Calculated properties

formula	symmetry	method	calculated Eg (direct) [eV]
Sb2Te2S	R3m	DFT-HSE06	0.89